Calculations on ZnP₂ (space group P4₁2₁2) with r2SCAN meta-GGA yield a net spin moment of 0.00 μB/atom.
With r2SCAN+rVV10, we obtain for InAuBaS₃ (space group Cmcm) a ρ of 6.04 g/cm3, a formation energy with respect to competing phases of 149 meV per atom and a cohesive energy of the solid of 4.06 eV/atom.
With r2SCAN meta-GGA, we obtain for SnZn₂SiN₄ (space group Pmn2₁) a rigidity modulus of 93 GPa and a modulus of elasticity of 237 GPa.
With r2SCAN+rVV10, we obtain for BiO(NO3) (space group Aem2) a net spin moment of 0.00 μB/atom.